{"formula": "MnGeTe3", "sg": "R-3", "case": "sheet, 1 layer", "xc": "mBEEF", "computed bandgap [eV]": 0.00}
{"formula": "DyAlO3", "sg": "Pnma", "xc": "HSE06", "net magnetization [μ_B/atom]": 1.00}
{"formula": "Ta₂Ni₃", "sg": "P4/nmm, No. 129", "case": "Hf_Ta center (10-fold site), 1 in every 16 substituted", "xc": "HSE06", "DOS within ~0.4 eV of E_F [states/eV per atom]": 0.323}
{"formula": "Ta₂NbSiC₄", "sg": "P3m1, No. 156", "case": "(112̄0) surface, 6.6 Å slab", "xc": "HSE06", "DOS within ~0.2 eV of E_F [states/eV per atom]": 0.261}
{"formula": "HgAl₂Te₂Se₂", "sg": "P1, No. 1", "xc": "r2SCAN", "enthalpy of formation [eV per atom]": -0.64}
{"formula": "theta-Al2O3", "sg": "C2/m", "case": "Ge substituting for Al (6-fold site), 1 in 12", "xc": "r2SCAN", "unit-cell parameter a [Å]": 11.94, "cell length b [Å]": 2.942, "lattice parameter c [Å]": 5.647, "avg. dopant–NN distance (6 neighbors) [Å]": 2.083, "atomic volume change ΔΩ/Ω_0 [%]": 2.990}
{"formula": "CoPt2Pd", "sg": "R-3m", "case": "(11-20) surface, 6.8 Å film", "xc": "PBEsol", "work function φ [eV]": 4.87}
{"formula": "delafossite PdCoO₂", "sg": "R3̄m, No. 166", "case": "Ru_Co center, 1 in every 7 substituted", "xc": "optPBE-vdW", "DOS within ~0.4 eV of E_F [states/eV per atom]": 0.439, "spin polarisation near the Fermi level [%]": -11.54, "total magnetic moment per cell [μB]": 0.476, "maximum site-projected spin moment [μB]": 0.549}
{"formula": "BeCu₂Cl₄", "sg": "I4̄2m, No. 121", "xc": "PBEsol", "cell volume per atom [Å3/atom]": 19.5}
{"formula": "ordered Zr₀.₅Ti₀.₅S₂", "sg": "P2/m, No. 10", "xc": "HSE06+D3", "computed smallest direct gap [eV]": 1.288, "hole effective mass (harmonic mean over directions) [m₀]": 0.316}
{"formula": "Mg₂PbMnO₆", "sg": "R3, No. 146", "case": "Sb_Mg center (site 1 of 2), 1 in every 8 substituted", "xc": "r2SCAN", "remark": "doubtful", "energy of substitution [eV]": 2.76}
{"formula": "Ca₃La₅", "sg": "P4/mmm, No. 123", "case": "neutral V_Ca center (next to 12 Ca), supercell size: 32 atoms, chemical potential limit: La-rich", "xc": "PET-OMAD-S (machine-learned potential)", "defect formation energy [eV]": 0.66}
{"formula": "TiMo₂TaSi₄", "sg": "Pmm2, No. 25", "case": "W_Mo center (next to 2 Mo, 6 Si and 4 Ta), 1 in every 8 substituted", "xc": "HSE06", "DOS within ~0.4 eV of E_F [states/eV per atom]": 0.355}
{"formula": "TiNb2Ru4Al", "sg": "R-3m", "case": "neutral C interstitial, 32-atom cell", "xc": "r2SCAN+SOC", "DOS within ~0.4 eV of E_F [states/eV per atom]": 0.357}
{"formula": "KCNS", "sg": "Pbcm, No. 57", "case": "(010) surface, 16.4 Å slab", "xc": "r2SCAN", "ionization potential (IP) [eV]": 6.19}
{"formula": "ordered Mg₀.₄Zn₀.₆Se₀.₈Te₀.₂", "sg": "R3m, No. 160", "case": "(112̄0) surface, 4.1 Å slab", "xc": "HSE06", "electron affinity χ [eV]": 3.03}
{"formula": "CaHfO₃ (calcium hafnate)", "sg": "R3̄, No. 148", "case": "(112̄0) surface, 8.3 Å slab", "xc": "HISS", "computed bandgap [eV]": 6.03}
{"formula": "CrB-type scandium monosilicide", "sg": "Cmcm, No. 63", "case": "(100) surface, 5.9 Å slab", "xc": "PBEsol", "surface energy per unit area [J m⁻²]": 2.03}
{"formula": "KVS₂O₈", "sg": "R3̄, No. 148", "case": "neutral Vac_S center, 36 atoms per supercell", "xc": "r2SCAN", "mean outward relaxation of the nearest neighbours around the defect [Å]": 0.304, "maximum atomic displacement in the host lattice [Å]": 0.555}
{"formula": "Cs2U2O7", "sg": "C2/m", "case": "neutral O vacancy (3-fold site), 33-atom cell, from the pure elements", "xc": "MACE-MPA-0+D3(BJ) (machine-learned potential)", "defect formation energy [eV]": 4.44}
{"formula": "HgZn₅S₃Se₃", "sg": "Pm, No. 6", "case": "P_S center (next to 2 Hg and 2 Zn), 1 in every 6 substituted", "xc": "r2SCAN", "energy of substitution [eV]": 1.92}
{"formula": "ordered Ba₀.₅Sr₃.₅PdAu₃", "sg": "Fmm2, No. 42", "xc": "r2SCAN", "enthalpy of formation [eV per atom]": -0.78}
{"formula": "IrRh", "sg": "Pmmn, No. 59", "case": "neutral V_Ir center, 32 atoms per supercell", "xc": "mBEEF", "DOS within ~0.4 eV of E_F [states/eV per atom]": 1.079}
{"formula": "W₇Ag", "sg": "Cmmm, No. 65", "case": "(010) surface, 8.9 Å slab", "xc": "HSE06", "DOS within ~0.2 eV of E_F [states/eV per atom]": 0.583}
{"formula": "ordered Sc₀.₈Ga₀.₂N", "sg": "Immm, No. 71", "case": "(010) surface, 8.9 Å slab", "xc": "optPBE-vdW", "electron affinity χ [eV]": 3.46}
{"formula": "ZrCr₆P₄", "sg": "P6̄m2, No. 187", "xc": "SevenNet-l3i5 (machine-learned potential)", "cell volume per atom [Å3/atom]": 12.6}
{"formula": "ordered LiAlSe₀.₅S₁.₅", "sg": "C2, No. 5", "xc": "BEEF-vdW", "enthalpy of mixing ΔH_mix from the I4̄2d end members LiAlS₂ and LiAlSe₂ [meV per atom]": 4.834}
{"formula": "Nb6Ni7", "sg": "R-3m", "xc": "HSE06", "DOS within ~0.4 eV of E_F [states/eV per atom]": 0.823}
{"formula": "LaSnSe", "sg": "I4/mmm, No. 139", "case": "(100) surface, 4.2 Å slab", "xc": "r2SCAN", "mean nearest-neighbour distance [Å]": 2.906, "slab thickness between the outermost nuclei [Å]": 5.059, "minimum atomic pair distance r_min [Å]": 2.879}
{"formula": "Ga₆Se₅S", "case": "Te_Se center (site 4 of 5) in a sheet, 1 in every 15 substituted", "xc": "r2SCAN", "unit-cell parameter a [Å]": 3.760, "cell length b [Å]": 19.53, "vertical height h between the lowest and highest atoms [Å]": 5.014, "avg. dopant–NN distance (3 neighbors) [Å]": 2.626, "areal strain based on area per atom [%]": 0.956}
{"formula": "HfPtAl", "sg": "P-62c", "case": "Ni substituting for Pt (9-fold site), 1 in 12", "xc": "PBEsol", "DOS within ~0.4 eV of E_F [states/eV per atom]": 0.411}
{"formula": "Sr₂CeO₄ (distrontium cerate)", "sg": "Pbam, No. 55", "case": "(010) surface, 15.4 Å slab", "xc": "HISS+SOC", "electron affinity χ [eV]": 0.97}